DFT results

ordered Mg0.25Cd0.75S (space group P-43m) was studied in SCAN, where its ΔH_mix relative to CdS (F-43m) and MgS (F-43m) equals 0.778 meV atom⁻¹.